Ca3La2Rh2 (space group C2/m) by r2SCAN meta-GGA -> shortest La–Rh bond length 2.67 Å, shortest Ca–Rh bond length 3.11 Å
Sc6NiCu5 (space group Cmmm) by r2SCAN meta-GGA -> shortest Sc–Ni bond length 2.76 Å, shortest Sc–Cu bond length 2.77 Å
Sc2Hf2Ag (space group #139) by r2SCAN meta-GGA -> shortest Sc–Ag bond length 2.98 Å, Hf–Hf nearest-neighbor distance 3.11 Å
Pd3Au12Zn (space group #123) by r2SCAN meta-GGA -> Au–Au nearest-neighbor distance 2.84 Å, shortest Au–Zn bond length 2.84 Å, shortest Pd–Au bond length 2.87 Å
SrZn12 (space group #139) by r2SCAN meta-GGA -> Zn–Zn nearest-neighbor distance 2.56 Å, shortest Sr–Zn bond length 3.20 Å
SrCdF4 (space group #88) by r2SCAN meta-GGA -> shortest Cd–F bond length 2.34 Å, shortest Sr–F bond length 2.47 Å
LiTl3Te2 (space group #72) by r2SCAN+rVV10 -> shortest Li–Te bond length 2.87 Å, shortest Tl–Te bond length 3.17 Å
Fr3UCl6 (space group P21/c) by r2SCAN+U -> shortest U–Cl bond length 2.77 Å, shortest Fr–Cl bond length 3.47 Å